First-principles data

Calculations on strontium calcium osmium hydride (SrCaOsH$_6$) (F-43m, no. 216) with LDA (remark: doubtful) yield a hole effective mass (harmonic mean over directions) of 6.457 m_e.

Calculations on yttrium gallium chloride (YGaCl$_6$) (R-3, no. 148) with GGA-PBEsol yield a bulk modulus K of 27 GPa.

Calculations on Ge$_3$C$_2$ (I-4m2, no. 119) with GGA-PBEsol yield a density of 5.647 g cm⁻³, a nearest-neighbor distance averaged over all atoms of 2.017 Å, a unit-cell edge length a of 2.871 Å, a cell parameter along the c axis of 34.53 Å and an avg. 1NN shell distance (Ge site) of 2.374 Å.

Calculations on lanthanum manganese indium boride (LaMn$_2$In$_2$B) (P4/mmm, no. 123) with PBEsol+DMFT yield a largest persistent d-electron local moment in the paramagnet of 2.731 Bohr magnetons and a max. d-shell μ$_{inst}$ of 3.109 Bohr magnetons.

Calculations on Sc5Ag4Sn (P4/mmm) with PET-OMat-S (machine-learned potential) yield a frequency of the lowest Γ-point optical mode (negative values denote imaginary frequencies) of 45.91 cm⁻¹.

With r²SCAN, we obtain for Al$_2$B$_5$N$_4$As$_3$ (Imm2, no. 44) a formation energy from the elements of -0.2 eV atom⁻¹.

Calculations on GeSb$_4$Se$_7$ (P-3m1, no. 164) with LDA yield a volume of 24 Å³ per atom.

Calculations on Li2InBS4 (Ama2) with r²SCAN yield a hole effective mass (harmonic mean over directions) of 1.058 m_e and an energy relative to the ordered I-4 structure of 44.71 meV atom⁻¹.

With GGA-PBEsol, we obtain for mercury iridium fluoride (HgIrF$_6$) (R-3, no. 148) (remark: without LO-TO splitting) a highest phonon wavenumber at q = 0 (without LO–TO splitting) of 568 cm⁻¹.

With MACE-MPA-0 (machine-learned potential), we obtain for intermetallic HfScRu (Pmmm, no. 47) (-0.75% uniaxial strain along [010]) an E$_{strain}$ of 0.436 meV atom⁻¹ and a σ (uniaxial, tension positive) of -0.985 GPa.

Calculations on zirconium palladium selenide (Zr$_6$PdSe$_2$) (P-62m, no. 189) (at 10 GPa) with GGA-PBEsol yield an average DOS within approximately ±0.2 eV of the Fermi level of 0.550 states/eV per atom.

With GGA-PBEsol, we obtain for aluminum lead niobium oxide (AlPb$_2$NbO$_6$) (Amm2, no. 38) a hole effective mass (harmonic mean over directions) of 0.457 m_e.

Calculations on intermetallic Ni$_2$AgSn$_6$ (C2/m, no. 12) with SevenNet-l3i5 (machine-learned potential) yield a volume of 22 Å³ per atom.

With HSE, we obtain for sodium chromium disulfide (P-3m1, no. 164) (on the lattice of NaRhS2) a calculated E$_{gap}$ of 2.4 eV.

With MACE-MPA-0 (machine-learned potential), we obtain for nickel nitride (Ni$_6$N) (P-31m, no. 162) a volume of 10 Å³ per atom.

Calculations on CdMgSeTe (Pmn2$_1$, no. 31) with GGA-PBEsol yield a polycrystalline transverse sound velocity of 1.728 km/s and a Debye characteristic temperature from elastic data of 186.1 K.

Calculations on LaLuAl2O6 (P4/mmm) with HSE yield a calculated lowest direct bandgap of 4.931 eV.

Calculations on lithium tetraselenophosphate (Pmn2$_1$, no. 31) with r²SCAN yield a polycrystalline transverse sound velocity of 1.855 km/s and a Debye characteristic temperature from elastic data of 216.8 K.

Calculations on CuHg2InS4 (Cm) (-3.6% biaxial strain in the (100) plane) with r²SCAN yield an E$_{strain}$ of 19.94 meV atom⁻¹ and a mean in-plane stress (negative in compression) of -3.754 GPa.

With r²SCAN, we obtain for barium scandium oxide (Ba$_3$Sc$_2$O$_7$) (I4/mmm, no. 139) a volume of 16 Å³ per atom.

Calculations on intermetallic Zr$_4$PtCu (I422, no. 97) with MACE-MPA-0 (machine-learned potential) yield a formation energy from the elements of -0.4 eV atom⁻¹.

With HSE, we obtain for calcium silver silicide (CaAg$_2$Si$_2$) (I4/mmm, no. 139) (-2.4% biaxial strain in the (100) plane) an average DOS within approximately ±0.2 eV of the Fermi level of 0.237 states/eV per atom, an E$_{strain}$ of 12.88 meV atom⁻¹ and a mean in-plane stress (negative in compression) of -4.646 GPa.

With GGA-PBEsol, we obtain for Mn6S4SeTe (Cm) (remark: not the ground state) a volume of 22 Å³ per atom.

With r²SCAN, we obtain for uranium cobalt silicide (UCo$_5$Si$_3$) (P4/mmm, no. 123) (remark: doubtful: it relaxed to a cell whose proportions differ from the given one's by over 8%) an average DOS within approximately ±0.2 eV of the Fermi level of 0.475 states/eV per atom, a spin polarization near E$_F$ of -2.84 % and a largest on-site spin moment of 2.148 Bohr magnetons.